tetragonal HfPt5Al2 (space group I4/mmm) was studied in r²SCAN, where its formation energy from the elements equals -1.11 eV/atom. Within r²SCAN+rVV10, tetragonal ordered CsI0.25Cl0.75 (space group P4/mmm) is found to have a formation energy from the elements of -2.18 eV/atom. orthorhombic CaPbS2 (space group Cmmm) was studied in r²SCAN+rVV10, where its formation energy from the elements equals -1.56 eV/atom. Within r²SCAN, rhombohedral La2Th3CN4 (space group R-3m) is found to have a formation energy from the elements of -1.45 eV/atom. tetragonal GdZr6TaO16 (space group I-4m2) was studied in r²SCAN, where its formation energy from the elements equals -3.65 eV/atom. Within r²SCAN+rVV10, SnGeTe2 (space group P21/m) is found to have a formation energy from the elements of -0.13 eV/atom. tetragonal Ba4BiSc2O6 (space group I4/mmm) was studied in r²SCAN, where its formation energy from the elements equals -3.02 eV/atom. triclinic Rb3MnRh2Sn5O16 (space group P-1) was studied in r²SCAN, where its formation energy from the elements equals -1.71 eV/atom. trigonal Be27PoS26 (space group P3m1) was studied in r²SCAN, where its formation energy from the elements equals -1.16 eV/atom. tetragonal ordered Ba2Ge0.5Si0.5As4 (space group I-4) was studied in r²SCAN+rVV10, where its formation energy from the elements equals -0.89 eV/atom. orthorhombic CaPdO3 (space group Pnma) was studied in r²SCAN, where its formation energy from the elements equals -1.66 eV/atom. Within r²SCAN, tetragonal SrAg6As2 (space group P4/mmm) is found to have a formation energy from the elements of -0.28 eV/atom.